DFT results

Calculations on a Ti atom (bonded to 4 Cl, and to 2 N of the surface) of intact adsorbed TiCl4 on AlN(10-10) with one NH2 on each surface Al atom and one H on each surface N atom (at a coverage of 1.08/nm²) with HSE06 ΔSCF on r2SCAN+rVV10 geometries (remark: its lab check passed, but had no case like this; its calibration, in a metal, may not carry over; less sure, as electrons probably drifted into a level that the hole pulls down; less sure for a transition metal in a compound) yield a binding energy E_b of the titanium 2p3/2 level with respect to the vacuum level of the surface without adsorbates (calibrated to one measured line) of 461.65 eV. With PBEsol ΔSCF on r2SCAN geometries, we obtain for a Ti atom (bonded to 1 H at 1.75 Å and 6 N at 2.12 to 2.27 Å; bonded to the added H; 4.3 Å into the electrode from the electrode's outer plane) at interstitial H (3.3 Å into the electrode from the electrode's outer plane) in a stack of TiN(001)/m-ZrO2(010)/TiN(001) (+5.5 O/nm²) (remark: atoms' shifts narrowly missed their lab check; one small model of the interface; a lower structure may be missing) a Ti 2p3/2 CEBE (zero at E_F, scale calibrated to one measured line) of 455.48 eV, a Ti 2p binding energy shift with respect to the average peak position within the electrode without the defect of -0.01 eV, an initial-state Ti 2p CLS vs. the mean electrode-interior line without the defect of -0.02 eV and a Ti 2p BE shift due to core-hole screening, relative to the mean line inside the electrode with the defect absent of 0.01 eV.